Pr3HfAs2F7 [P-3]; DFT-r2SCAN (remark: 4f moments left out); net magnetization 0.00 μ_B/atom